Calculations on the neutral copper vacancy (V_Cu) in Zn16Cu7Zr6 (space group Fm-3m, No. 225) (site 4a at 0 0 0, Cu-rich) with r²SCAN yield a unrelaxed formation energy of 1.08 eV and a change of net moment of 0.0 μB.